MgAl2O4 spinel (space group Fd-3m), (100) surface, against: GaN; band alignment in G0W0 (on r²SCAN's bands); conduction-band discontinuity ΔEC with respect to GaN (one-shot GW) 3.53 eV; G0W0 valence band offset (hole barrier) from GaN 1.71 eV; G0W0 barrier min(Φe, Φh) for injection from GaN 1.71 eV